Simulation summary

Crystal	Symmetry	Case	Theory	Remark	Result
YSc$_{7}$N$_{8}$	P4/mmm	N-site C (CN) (site 3 of 5), 12.5% C	r2SCAN+D3(BJ)-ATM	doubtful	total magnetic moment per cell 0.169 μB; maximum local spin moment 0.081 μB
Ca2SeTe	P4/mmm	As substituting for Se, 10% As	DFT (LDA)	doubtful	total magnetic moment per cell 0.260 μB
Na2GeS3	P21/c	As substituting for S (5-fold site), 1 in 12	r2SCAN+D3(BJ)	-	total magnetic moment per cell 1 μB; maximum local spin moment 0.388 μB
copper(I) tetracyanoborate	P$\bar{4}$3m	B-site Co (CoB), 1 in 4	DFT (r2SCAN)	-	total magnetic moment per cell 2 μB; maximum local spin moment 1.199 μB